{"formula": "tetragonal C1 Ti1 V1", "sg": "I-4m2, No. 119", "case": "(100) surface plane, 8.2 Å slab", "xc": "r²SCAN+rVV10", "surface energy per unit area [J/m²]": 2.4}
{"formula": "tetragonal Cs2 Fr1 Nb1 O4", "sg": "I-42m, No. 121", "xc": "DFT (PBEsol)", "remark": "doubtful", "directional harmonic mean hole mass ⟨1/m_h*⟩⁻¹ [m_e]": 3.644}
{"formula": "rhombohedral I6 K1 Sc1 Tl2", "sg": "R3, No. 146", "case": "Cl-on-I substitution (site 1 of 2), sublattice concentration 1/18", "xc": "DFT (PBEsol)", "energy of substitution [eV]": -0.8}
{"formula": "tetragonal Ag1 Li1 O4 S1", "sg": "I-4, No. 82", "case": "(100) surface plane, 12.7 Å slab", "xc": "HSEsol", "IP [eV]": 8.0}
{"formula": "monoclinic Cu1 Ni1", "sg": "C2/m, No. 12", "case": "(001) surface plane, 12.7 Å slab", "xc": "DFT (PBEsol)", "remark": "doubtful", "spin polarization around the Fermi energy [%]": -21.51}
{"formula": "tetragonal Ag1 Cd2 S4 Tl1", "sg": "I-42m, No. 121", "case": "O-on-S substitution, sublattice concentration 1/16", "xc": "DD-PBE0", "computed energy gap between occupied and unoccupied states [eV]": 0.885}
{"formula": "tetragonal Ge1 Ta1 Y1", "sg": "P4/nmm, No. 129", "xc": "r²SCAN+SOC", "electronic density of states near the Fermi level (within about 0.4 eV) [states/eV per atom]": 0.697}
{"formula": "monoclinic Al1 As1 In2 P1 Sb1", "sg": "Pm, No. 6", "xc": "PET-OMAD-S (machine-learned potential)", "ΔH_f [eV/atom]": -0.2}
{"formula": "trigonal Ba1 F6 Ga1 Na1", "sg": "P312, No. 149", "case": "neutral interstitial H, 27-atom cell, μ_i = μ_i(pure element)", "xc": "DFT (LDA)", "remark": "doubtful: it includes the strain energy of another functional's geometry", "energy of formation [eV]": 2.2}
{"formula": "orthorhombic Ca2 O1 S3 Zn2", "sg": "Pmm2, No. 25", "xc": "WC", "remark": "doubtful: the cell and its end members may not have kept one structure", "mixing enthalpy with respect to Pmmn CaZnO2 and Pmmn CaZnS2 [meV/atom]": 113.1}
{"formula": "tetragonal Cu2 La1 Lu1 O2 Se2", "sg": "P4mm, No. 99", "case": "Sb-on-Se substitution (site 2 of 2), sublattice concentration 1/8", "xc": "DFT (PBEsol)", "energy of substitution [eV]": 1.9}
{"formula": "trigonal F6 Ga1 In1 Sn1", "sg": "P3, No. 143", "xc": "rVV10", "cell length a [Å]": 5.795}
{"formula": "tetragonal Ca2 Ir4 Ni1 P3", "sg": "P-4m2, No. 115", "case": "neutral interstitial O, calculated in a cell of 30 atoms", "xc": "DFT (r2SCAN)", "maximum host-atom displacement [Å]": 0.117}
{"formula": "trigonal C1 V2", "sg": "P-3m1, No. 164", "case": "Se-on-C substitution, sublattice concentration 1/9", "xc": "DFT (PBEsol)", "energy of substitution [eV]": 3.4}
{"formula": "tetragonal Al1 Ga4 Ni5", "sg": "P4/mmm, No. 123", "case": "(101) surface plane, 8.5 Å slab", "xc": "DFT (r2SCAN)", "electronic density of states near the Fermi level (within about 0.2 eV) [states/eV per atom]": 0.587}
{"formula": "As2 Ba1 Ru2", "case": "(101)-oriented film, with a thickness of about 8 Å, orientation given in the ordered crystal's own axes", "xc": "DFT (r2SCAN)", "electronic density of states near the Fermi level (within about 0.2 eV) [states/eV per atom]": 0.861}
{"formula": "CdC4N2H4Cl2", "sg": "C2/m", "xc": "DD-r²SCANH", "computed widest gap in the density of states around E_F [eV]": 5.572, "computed energy gap between occupied and unoccupied states [eV]": 5.572}
{"formula": "monoclinic Al1 Cu1 S1 Se1", "sg": "Cc, No. 9", "xc": "rVV10", "computed widest gap in the density of states around E_F [eV]": 1.303, "computed energy gap between occupied and unoccupied states [eV]": 1.303}
{"formula": "Zr2Ni2GeSb", "sg": "I-42d", "case": "(110) surface, 8.4 Å film", "xc": "HISS", "electronic density of states near the Fermi level (within about 0.2 eV) [states/eV per atom]": 0.371}
{"formula": "rhombohedral Co3 Sn2 Ti2", "sg": "R3m, No. 160", "case": "Fe-on-Co substitution (site 2 of 3), sublattice concentration 1/12", "xc": "DFT (r2SCAN)", "remark": "doubtful", "electronic density of states near the Fermi level (within about 0.4 eV) [states/eV per atom]": 0.407, "spin polarization around the Fermi energy [%]": 45.47, "total spin moment m_s of the cell [μB]": 3.011, "maximum atom-resolved spin moment [μB]": 1.824}
{"formula": "monoclinic Cd4 Mg1 S3 Se1 Te1", "sg": "Pm, No. 6", "xc": "PET-OMAD-S (machine-learned potential)", "bulk modulus [GPa]": 52}
{"formula": "BaPtIrGe2", "sg": "I-4m2", "case": "neutral Pt-on-Ir antisite, 25-atom cell", "xc": "N12", "electronic density of states near the Fermi level (within about 0.4 eV) [states/eV per atom]": 0.517}
{"formula": "hexagonal Au3 Ba1 Ga2", "sg": "P6/mmm, No. 191", "case": "Pt-on-Au substitution, sublattice concentration 1/18", "xc": "DFT (r2SCAN)", "electronic density of states near the Fermi level (within about 0.4 eV) [states/eV per atom]": 0.418}
{"formula": "trigonal Ga3 In5 S3 Se5", "sg": "P3m1, No. 156", "case": "Sb-on-S substitution (site 1 of 3), sublattice concentration 1/9", "xc": "HSE06+D3(BJ)", "computed widest gap in the density of states around E_F [eV]": 0.538, "computed energy gap between occupied and unoccupied states [eV]": 0.351, "total spin moment m_s of the cell [μB]": 1, "maximum atom-resolved spin moment [μB]": 0.256}
{"formula": "trigonal Co2 Ge2 Sc1 Zn1", "sg": "P-3m1, No. 164", "xc": "r²SCAN-L", "electronic density of states near the Fermi level (within about 0.2 eV) [states/eV per atom]": 0.599}
{"formula": "monoclinic As3 Hf1 Ni4 P1 Ti1 Zr1", "sg": "Pm, No. 6", "xc": "BEEF-vdW", "computed band gap [eV]": 0.0}
{"formula": "rhombohedral K2 Mo1 O8 Pb1 W1", "sg": "R3m, No. 160", "xc": "DFT (PBEsol)", "directional harmonic mean hole mass ⟨1/m_h*⟩⁻¹ [m_e]": 1.050, "mixing enthalpy with respect to R-3m K2PbMo2O8 and R-3m K2PbW2O8 [meV/atom]": 0.149}
{"formula": "hexagonal Al2 Cu1 Pt1 Ti2", "sg": "P-6m2, No. 187", "case": "Mn-on-Ti substitution, sublattice concentration 1/16", "xc": "hybrid DFT (HSE06)", "remark": "doubtful: the cells may be in different spin or electronic states, so their differences needn't come from the stated change", "electronic density of states near the Fermi level (within about 0.4 eV) [states/eV per atom]": 0.390, "spin polarization around the Fermi energy [%]": -7.57, "total spin moment m_s of the cell [μB]": 2.615}
{"formula": "trigonal S5 Se3 Sn2 Zr2", "sg": "P3m1, No. 156", "case": "As-on-S substitution (site 4 of 5), sublattice concentration 1/20", "xc": "rSCAN", "computed widest gap in the density of states around E_F [eV]": 0.421, "computed energy gap between occupied and unoccupied states [eV]": 0.000}
{"formula": "AgC4N3", "sg": "Ima2", "case": "Pd substituting for Ag, 1 in 4", "xc": "HSE06+D3(BJ)", "remark": "doubtful", "computed widest gap in the density of states around E_F [eV]": 2.401}
{"formula": "tetragonal Al1 Cs1 Te2", "sg": "I4/mcm, No. 140", "case": "(101) surface plane, 13.9 Å slab", "xc": "hybrid DFT (HSE06)", "IP [eV]": 5.0}
{"formula": "CaRhN", "sg": "P4/mmm", "xc": "DFT (PBEsol)", "bulk modulus [GPa]": 116}